Compound; Space group; Case; Method; a [angstrom]; c lattice constant [angstrom]; ρ_calc [g/cm3]; ⟨dNN⟩ [angstrom]; Smallest first-neighbour distance of selenium [angstrom]; Longest Se bond length in the first coordination shell [angstrom]
rhombohedral Zr3PtS6Se2; R-3m, #166; +1.6% strain applied along the [0001] axis; HSE06; 7.475; 17.52; 4.813; 2.504; 2.679; 2.679